Computed values

| Crystal | Space group | System | Theory | Remark | Result | expt. |
|---|---|---|---|---|---|---|
| Hf1 O8 Ti2 W1 | Pmmm, no. 47 | +2.4% biaxial strain in the (001) plane, other dimensions held | PBEsol | doubtful | density of states within about 0.4 eV of the Fermi energy 0.448 states/eV per atom; degree of spin polarisation around E<sub>F</sub> 32.72 %; maximum atom-resolved spin moment 0.438 μB | - |
| Al2 As3 Ga1 | I-4m2, no. 119 | - | PBEsol | - | isotropic shear modulus μ (Hill approximation) 40.49 GPa; Hill-averaged Young's modulus 102.1 GPa; Poisson's ratio (Voigt–Reuss–Hill average) 0.261; empirically predicted hardness H<sub>V</sub> 6.114 GPa; longitudinal wave speed c<sub>L</sub> in a polycrystal 5.449 km s⁻¹ | - |
| Ge2SiN4 | Pm | +1% uniaxial strain along [010] | PET-OMAD-S (machine-learned potential) | - | strain energy 1.324 meV atom⁻¹; uniaxial normal stress (compression negative) 3.681 GPa | - |
| 1T-platinum disulfide | P-3m1, no. 164 | - | HSE06 | - | calculated minimum direct band gap 1.623 eV | - |
| ordered GaTe<sub>0.25</sub>Se<sub>0.75</sub> | P3m1, no. 156 | at 2 GPa | PBEsol+D3(BJ) | doubtful | conduction-band effective mass 0.08 m_e | - |
| ordered PbZr<sub>0.5</sub>Ti<sub>0.5</sub>O<sub>3</sub> | R3m, no. 160 | - | PBE | - | volume per atom 13.8 Å3/atom | - |
| ordered InSe<sub>0.5</sub>S<sub>0.5</sub> | R3m, no. 160 | - | GW (G0W0 from PBE) | - | calculated energy gap 1.20 eV | - |
| zinc-blende cadmium sulfide | F-43m, no. 216 | - | PBE | - | isotropic shear modulus μ (Hill approximation) 17.32 GPa; Hill-averaged Young's modulus 46.91 GPa; elastic stiffness c11 66.49 GPa; elastic stiffness c12 47.00 GPa; elastic stiffness c44 25.46 GPa | CdS (hexagonal, P63mc): shear modulus 15 GPa (polycrystal, 293 K), Young's modulus 42 GPa (polycrystal, 293 K) |